DFT results

[scalar-relativistic r2SCAN] free pair of neutral strontium and ruthenium atoms, lowest-lying state found, unrestricted orbitals (remark: the basis may hold a barely bound electron too tightly; spin-contaminated, so the true ground state's may differ): net number of unpaired spins at a separation of 0.4 Å = 0.00
[scalar-relativistic CCSD(T)] free pair of neutral barium and tungsten atoms, lowest-lying state found, unrestricted orbitals (remark: unlike r2SCAN's): net number of unpaired spins at a separation of 1.2 Å = 0.00, net number of unpaired spins at a separation of 1.5 Å = 2, net number of unpaired spins at a separation of 1.6 Å = 2, net number of unpaired spins at a separation of 1.8 Å = 2